Calculated properties

Crystal & Symmetry & System & Functional & Remark & Result \\
\hline
Mg$_8$AuAl$_2$ & Immm, No. 71 & (001) surface, 14.3-Å-thick slab & r2SCAN+rVV10 & doubtful: it includes the strain energy of another functional's geometry & E$_{surf}$ 0.86 J/m2 \\
Mn2Au3Al & P4mm & - & PBEsol+DMFT & - & largest paramagnetic-state d-shell local moment at long times 3.855 μB; largest instantaneous d-shell moment m$_{inst}$ 3.939 μB \\